Simulation summary

AgPdTi6 (#200) was studied in r²SCAN (remark: without LO-TO splitting), where its top optical phonon equals 288 cm-1. Within r²SCAN, Ca2Hf2O7Sr (#139) is found to have a calculated band gap of 4.11 eV. Within MACE-MPA-0 (machine-learned potential), CuPd2V (#119) (remark: without LO-TO splitting) is found to have a top optical phonon of 208 cm-1. CsH2N (#8) was studied in r2SCAN+D3(BJ), where its calculated smallest direct gap equals 2.572 eV. CdCu2SSnTe3 (#8) (at a pressure of 1.5 GPa) was studied in MACE-MPA-0 (machine-learned potential), where its lowest optical phonon at the zone centre (negative if imaginary) equals 42.73 cm⁻¹. W3Ta2C5 (P-6m2) was studied in GGA-PBEsol, where its phonon-limited resistivity at 300 K equals 26.9 μΩ cm. Within r²SCAN, Sb4Sn3Y (#221) is found to have a volume of 29.8 Å³/atom. AlHfIrRu (#216) (ε_[111] = +2%, uniaxial) was studied in HSE, where its calculated smallest direct gap equals 0.546 eV, its energy relative to the unstrained cell equals 6.184 meV/atom and its uniaxial stress, positive in tension equals 6.691 GPa. Ag2CdSiTe4 (#121) was studied in PET-MAD-S 1.6+D3(BJ) (machine-learned potential), where its energy of formation equals -0.19 eV/atom. AsCaLaSe (#160) was studied in GGA-PBEsol, where its elastic constant C13 equals 38.38 GPa, its elastic constant C33 equals 85.91 GPa, its elastic constant C44 equals 41.91 GPa, its Poisson's ratio (Hill average) equals 0.245, its longitudinal speed of sound in a polycrystal equals 4.526 km/s and its transverse speed of sound in a polycrystal equals 2.631 km/s. Experimentally, unstrained WO3 (P21/c) has a smallest direct gap of 3.5 eV (direct optical gap, photoelectrochemical). tungstia (#113) (+1.5% biaxial (001) strain at constant perpendicular cell length) was studied in DFT-LDA, where its calculated smallest direct gap equals 1.450 eV. Within GGA-PBEsol, CdMg2O4Zn (#115) (at a pressure of 2 GPa) is found to have a calculated smallest direct gap of 1.340 eV. GaTa2 (#194) was studied in PET-OMat-S (machine-learned potential), where its lowest optical phonon at the zone centre (negative if imaginary) equals -52.82 cm⁻¹. Within rVV10, SiGeS2Se2 (P-3m1) (remark: without LO-TO splitting) is found to have a top optical phonon of 494 cm-1. Within r2SCAN+rVV10, TaMnIr2 (I-4m2) (remark: not the ground state; doubtful: it includes the strain energy of another functional's geometry) is found to have an energy of formation of -0.51 eV/atom. AlHfPdPt (#216) was studied in RPA@r2SCAN, where its energy of formation equals -0.96 eV/atom.